tetragonal CaPtTe (I41md, no. 109); r²SCAN; wavenumber of the lowest-lying optical phonon at the Brillouin zone centre (negative if imaginary) 17.10 1/cm
1T-VSe2 (P-3m1, no. 164); BEEF-vdW (remark: doubtful: it relaxed to a cell whose proportions differ from the given one's by over 8%); wavenumber of the lowest-lying optical phonon at the Brillouin zone centre (negative if imaginary) 135.8 1/cm
orthorhombic Ti4C3Si (Pmm2, no. 25); HSE06; wavenumber of the lowest-lying optical phonon at the Brillouin zone centre (negative if imaginary) 129.1 1/cm
trigonal TiW3S6Te2 (P3m1, no. 156); r2SCAN+D3(BJ); wavenumber of the lowest-lying optical phonon at the Brillouin zone centre (negative if imaginary) 15.44 1/cm
MnCoNiSn (F-43m), on the lattice of MnCoNiAl; HSE06; wavenumber of the lowest-lying optical phonon at the Brillouin zone centre (negative if imaginary) 244.8 1/cm
rhombohedral YSc2AlN4 (R-3m, no. 166), -1.6% biaxial strain in the (10-10) plane; PET-OMat-S (machine-learned potential); wavenumber of the lowest-lying optical phonon at the Brillouin zone centre (negative if imaginary) 133.4 1/cm
tetragonal Cs2CaMgAs2 (P-4m2, no. 115); PET-MAD-S 1.6 (machine-learned potential); wavenumber of the lowest-lying optical phonon at the Brillouin zone centre (negative if imaginary) 53.21 1/cm; isotropic average of the lattice thermal conductivity tensor at room temperature 1.287 W/mK; κL (⊥ c, 300 K) 1.534 W/mK; c-axis κ_lat at room temperature 0.794 W/mK; mean phonon thermal conductivity κph at room temperature, excluding phonon-isotope scattering 1.296 W/mK
monoclinic CaH4S2Br2 (C2/m, no. 12); r²SCAN; wavenumber of the lowest-lying optical phonon at the Brillouin zone centre (negative if imaginary) -253.3 1/cm
monoclinic Mg4STe3 (Cm, no. 8), +1% biaxial strain in the (001) plane; PBEsol; wavenumber of the lowest-lying optical phonon at the Brillouin zone centre (negative if imaginary) 40.98 1/cm; one-third of the trace of the high-frequency dielectric tensor 5.402; mean long-wavelength refractive index 2.324
orthorhombic Ir2RhAl3 (Cmmm, no. 65); optB88-vdW; wavenumber of the lowest-lying optical phonon at the Brillouin zone centre (negative if imaginary) 96.88 1/cm
hexagonal NbSi2; HISS; wavenumber of the lowest-lying optical phonon at the Brillouin zone centre (negative if imaginary) 154.0 1/cm
tetragonal Ag2CuAsS4 (I-4, no. 82); r²SCAN; wavenumber of the lowest-lying optical phonon at the Brillouin zone centre (negative if imaginary) 19.78 1/cm; isotropic average of the lattice thermal conductivity tensor at room temperature 0.539 W/mK; κL (⊥ c, 300 K) 0.577 W/mK; c-axis κ_lat at room temperature 0.464 W/mK; mean phonon thermal conductivity κph at room temperature, excluding phonon-isotope scattering 0.540 W/mK
rhombohedral Ge4As7N (R3, no. 146); PET-OMat-S (machine-learned potential); wavenumber of the lowest-lying optical phonon at the Brillouin zone centre (negative if imaginary) 37.11 1/cm
MgZnPb2Br8 (C2/m), -4.5% uniaxial strain along [010]; HSE06+D3(BJ); wavenumber of the lowest-lying optical phonon at the Brillouin zone centre (negative if imaginary) 27.61 1/cm
Nb8Tl (Fmmm), on the lattice of Nb8Al; PBEsol; wavenumber of the lowest-lying optical phonon at the Brillouin zone centre (negative if imaginary) 74.71 1/cm
Sc2AlSiGe (Imm2); PET-OMat-S (machine-learned potential); wavenumber of the lowest-lying optical phonon at the Brillouin zone centre (negative if imaginary) 83.72 1/cm
monoclinic VP4 (C2/c, no. 15), -2.4% biaxial strain in the (100) plane; PBEsol; wavenumber of the lowest-lying optical phonon at the Brillouin zone centre (negative if imaginary) 152.6 1/cm
cubic RuPtGaAl (F-43m, no. 216); N12; wavenumber of the lowest-lying optical phonon at the Brillouin zone centre (negative if imaginary) 142.3 1/cm
cubic V2MoRe (F-43m, no. 216), on the lattice of V2MoCr; PBEsol; wavenumber of the lowest-lying optical phonon at the Brillouin zone centre (negative if imaginary) 237.6 1/cm
hexagonal SrCdOSe (P63mc, no. 186), on the lattice of BaCdOSe; PBEsol; wavenumber of the lowest-lying optical phonon at the Brillouin zone centre (negative if imaginary) 32.18 1/cm
rhombohedral RbBiIn2Cl6 (R3, no. 146); SevenNet-l3i5 (machine-learned potential); wavenumber of the lowest-lying optical phonon at the Brillouin zone centre (negative if imaginary) 36.66 1/cm
ferruccite (NaBF4) (Cmcm, no. 63), at 3 GPa; r²SCAN; wavenumber of the lowest-lying optical phonon at the Brillouin zone centre (negative if imaginary) 34.38 1/cm
tetragonal La2Mn2O3Te2 (I4/mmm, no. 139), -2.4% biaxial strain in the (100) plane; Hartree-Fock; wavenumber of the lowest-lying optical phonon at the Brillouin zone centre (negative if imaginary) 48.67 1/cm
C15 TiCo2 (Fd-3m); PBEsol; wavenumber of the lowest-lying optical phonon at the Brillouin zone centre (negative if imaginary) -30.89 1/cm